crystal; symmetry; theory; result
K2MgGeS4; #121; vdW-DF2; ΔHf -1.32 eV atom⁻¹
AuB; #164; PBEsol; volume per atom 12.5 Å³/atom